* In2 Pd1 Zr1 (P4/mmm): GAM electronic DOS in a window of about ±0.4 eV centered on the Fermi energy 0.469 states/eV per atom
* Nb1 Pt2 (Immm), Sb_Pt, substitution level 1/18: DFT-HSE06 (remark: doubtful) ΔE_sub 1.17 eV
* Al1 Cu1 S1 Se1 (I212121), P_S, substitution level 1/8: r²SCAN+D4 calculated maximum bandgap in the neighbourhood of the Fermi energy 1.679 eV, calculated highest occupied to lowest unoccupied eigenvalue gap 0.076 eV
* dichromium boride, (010)-oriented film, around 7 Å in thickness: HSEsol electronic DOS in a window of about ±0.2 eV centered on the Fermi energy 0.615 states/eV per atom
* Ag1 F6 Na2 Tl1 (R3), In_Tl, substitution level 1/4: DFT-HSE06 (remark: doubtful: it includes the strain energy of another functional's geometry) ΔE_sub -3.16 eV
* Sn4 Zr5 (P63/mcm): rSCAN electronic DOS in a window of about ±0.4 eV centered on the Fermi energy 0.559 states/eV per atom
* Br3 Cl3 V2 (P-62m): rev-vdW-DF2 ΔHf -1.27 eV atom⁻¹
* V2Ru2Ga (Cmcm): DFT-PBEsol electronic DOS in a window of about ±0.2 eV centered on the Fermi energy 0.506 states/eV per atom
* Mg2Au9Zn (P4/mmm), neutral B interstitial, 24-atom cell: DFT-HSE06 electronic DOS in a window of about ±0.4 eV centered on the Fermi energy 0.240 states/eV per atom
* ruthenium monoboride (Immm), (010) surface, 12.3 Å thick film: vdW-DF3-opt2 calculated Eg 0.00 eV
* Cu2 Ga2 Y1 (P4/nmm): DFT (LDA) mean atomic volume 15.9 Å³ per atom
* Au1 Co1 Sn4 (R-3m), (11-20) surface, 13.4 Å thick film: HSEsol electronic DOS in a window of about ±0.2 eV centered on the Fermi energy 0.334 states/eV per atom